{"formula": "(001)-oriented FeNiSe4 surface", "sg": "P21/c, monoclinic", "case": "film thickness 11.5 Å", "xc": "PBEsol", "γ_surf [J m⁻²]": 0.61}
{"formula": "(110)-oriented NiPS surface", "sg": "Pca21, orthorhombic", "case": "film thickness 7.7 Å", "xc": "LDA", "remark": "doubtful: it includes the strain energy of another functional's geometry", "γ_surf [J m⁻²]": 1.20}
{"formula": "In2GaAlTe4", "sg": "I-42m", "case": "(100) surface, 12.4 Å film", "xc": "r2SCAN", "γ_surf [J m⁻²]": 0.17}
{"formula": "(101)-oriented Al5Co2Ni2Pt surface", "sg": "P4/mmm, tetragonal", "case": "film thickness 11.1 Å", "xc": "SevenNet-l3i5 (machine-learned potential)", "γ_surf [J m⁻²]": 1.92}
{"formula": "(10-10)-oriented GaMg2 surface", "sg": "P-62m, hexagonal", "case": "film thickness 6.7 Å", "xc": "PET-OMAD-S (machine-learned potential)", "γ_surf [J m⁻²]": 0.76}
{"formula": "(11-20)-oriented Li2MgN2Zn surface", "sg": "R3m, rhombohedral", "case": "film thickness 8.7 Å", "xc": "PBEsol", "γ_surf [J m⁻²]": 1.31}
{"formula": "(010)-oriented Cr2Fe surface", "sg": "Fmmm, orthorhombic", "case": "film thickness 9.7 Å", "xc": "SevenNet-0 (machine-learned potential)", "γ_surf [J m⁻²]": 2.16}
{"formula": "(11-20)-oriented BaGaPd2 surface", "sg": "R-3m, rhombohedral", "case": "film thickness 8.8 Å", "xc": "r2SCAN+SOC", "γ_surf [J m⁻²]": 0.87}
{"formula": "(100)-oriented AlGaHf surface", "sg": "P4/nmm, tetragonal", "case": "film thickness 7.7 Å", "xc": "PBEsol", "γ_surf [J m⁻²]": 1.79}
{"formula": "(110)-oriented IrMgRuTa surface", "sg": "F-43m, cubic", "case": "film thickness 19.8 Å", "xc": "r2SCAN", "γ_surf [J m⁻²]": 2.68}
{"formula": "(001)-oriented Hf2O6Ti surface", "sg": "P42/mnm, tetragonal", "case": "film thickness 9.4 Å", "xc": "HSE06", "γ_surf [J m⁻²]": 1.95}
{"formula": "rubidium superoxide (RbO2)", "sg": "C2/c, monoclinic", "case": "(010) surface, film thickness 4.5 Å", "xc": "HSE06", "remark": "doubtful: it includes the strain energy of another functional's geometry", "γ_surf [J m⁻²]": 0.13}